First-principles data

formula, symmetry, functional, result
Sr6SbAs2Br3, C2/m, r²SCAN, mean distance from Sb to its 6 nearest neighbours 3.215 Å; mean distance from As to its 6 nearest neighbours 3.078 Å
BiSb3Si2O10, P1, PBEsol, mean distance from Sb to its 6 nearest neighbours 2.327 Å
LuSbO4, C2/c, HSE06, mean distance from Sb to its 6 nearest neighbours 2.012 Å
CaSb2O6, C2/m, r²SCAN, mean distance from Sb to its 6 nearest neighbours 2.003 Å
ScBi2SbS6, P1, r²SCAN, mean distance from Sb to its 6 nearest neighbours 2.847 Å
Bi2SbAsSe2Te4, Pm, r²SCAN+D3(BJ), mean distance from Sb to its 6 nearest neighbours 3.002 Å; mean distance from As to its 6 nearest neighbours 2.911 Å